First-principles data

## Sr₂MgSn₃ (space group Cm, monoclinic)
PBEsol results
frequency of the lowest Γ-point optical mode (negative values denote imaginary frequencies): 65.18 cm-1